DFT results

Within DFT (r2SCAN), a single interstitial Ag atom in a-Zr2Al2O7 (charge 0, mean over cells' lowest sites) (remark: this method missed its lab check; a learned potential made the glass; charge or spin leaves the guest in some cells) is found to have a nearest-neighbor distance of Ag of 2.31 Å.
an extra Ag atom in amorphous SiBCN with 8% H (charge +1, mean over cells' lowest sites) was studied in DFT (r2SCAN) (remark: this method missed its lab check; the glass is a bond-switching model; the guest binds to a flaw of the glass in some cells), where its nearest-neighbor distance of Ag equals 2.24 Å.